PET-MAD-S 1.6 (machine-learned potential) run on In2PSb (R3m, #160), tellurium atom occupying an antimony lattice site, substituted fraction x = 1/7 finished: substitution energy = -0.5 eV
HSE06@PBE run on SnGeSe2 (R3m, #160), (11-20) surface plane, film 8.2 angstroms in thickness finished: theoretical lowest direct bandgap = 1.403 eV